Simulation summary

SrZn2P2 (P-3m1, No. 164) by r2SCAN + spin-orbit coupling (remark: The undoped crystal's own electrons and holes change the coefficient by 10 μV/K or more up to 10¹⁸ per cm³ at 900 K, and the second set's often at heavier doping and lower temperature too. Those values hang on the gap, and on giving electrons and holes the same relaxation time. r2SCAN usually makes a gap too narrow. HSE06 gives these bands a gap of 1.45 eV) → undoped conductivity over relaxation time (a, 600 K) 0.00035 ×10¹⁸ per Ω m s, undoped conductivity over relaxation time (a, 900 K) 0.022 ×10¹⁸ per Ω m s, undoped conductivity over relaxation time (c, 600 K) 0.00010 ×10¹⁸ per Ω m s, undoped conductivity over relaxation time (c, 900 K) 0.0069 ×10¹⁸ per Ω m s
Li3AlN2 (lithium aluminum nitride) (Ia-3, No. 206), conduction-band electrons by HSE06 + spin-orbit coupling → Seebeck coefficient at 300 K (doping 1e+18 per cm³) -464 μV/K, Seebeck coefficient at 300 K (doping 1e+19 per cm³) -270 μV/K, Seebeck coefficient at 300 K (doping 1e+20 per cm³) -106 μV/K, Seebeck coefficient at 300 K (doping 1e+21 per cm³) -26 μV/K
Nb3Se4 (P63/m, No. 176) by r²SCAN → mean linear thermal expansion at 300 K 9.2 ppm/K, mean linear thermal expansion from 300 to 1000 K 9.8 ppm/K, fully quasi harmonic thermal expansion at 300 K 9.7 ppm/K, electrons part of thermal expansion 0.1 ppm/K, mean Gruneisen parameter at 300 K 1.14, thermal pressure at 300 K 2.0 MPa/K
Rb2CrF5 (Pnma), at 300 K by r2SCAN+U → frequency below which heat is carried (50%) 43 cm-1, frequency below which heat is carried (90%) 236 cm-1
Li2Fe3SnO8 (Cc, No. 9) by r2SCAN+U → net spin moment (with spin-orbit coupling) 4.00 μB per formula unit
Ba2LaInS5 (Cmc21, No. 36) by r2SCAN+rVV10 and r2SCAN → largest longitudinal e 0.35 C/m², largest longitudinal d 12.2 pC/N, largest shear d 25.9 pC/N, size of hydrostatic d 8.0 pC/N, largest longitudinal g 82.9 mV m/N, largest thickness coupling k2 1.8 %
D022 VNi3 (I4/mmm, No. 139), at 600 kelvin by r²SCAN → frequency below which heat is carried (50%) 152 cm-1, frequency below which heat is carried (90%) 227 cm-1
TlPrMo2O8 (P4/nnc, No. 126) by r²SCAN → mean phonon frequency (Tl) 37 cm-1, mean phonon frequency (Pr) 137 cm-1, mean phonon frequency (Mo) 290 cm-1, mean phonon frequency (O) 423 cm-1
Zr6C5O (C2/m, No. 12) by r²SCAN → resistivity rise at 300 K 0.49 % per K, resistivity at 77 K 0.99 μΩ cm, resistivity of 8nm wire along best of three axes at 300 K 37 μΩ cm, current weighted mean free path at 300 K 10 nm, Drude lifetime at 300 K 13 fs, electronic thermal conductivity by Wiedemann Franz at 300 K 45 W/(m K)
YInTeO6 (P-31c), at 600 K by r²SCAN → lattice thermal conductivity within one 100 nm grain (a) 3.5 W/(m K), lattice thermal conductivity within one 100 nm grain (b) 3.5 W/(m K), lattice thermal conductivity within one 100 nm grain (c) 2.7 W/(m K)
CuCrZrS4 (Cm, No. 8) by r²SCAN → vibrational free energy (50 K) 40 meV/atom, vibrational free energy (100 K) 37 meV/atom, vibrational free energy (200 K) 22 meV/atom, vibrational free energy (298 K) -3 meV/atom, vibrational free energy (600 K) -121 meV/atom, vibrational free energy (1000 K) -336 meV/atom
zinc orthosilicate-I by r²SCAN → specific heat at 300 K 0.553 J/(g K)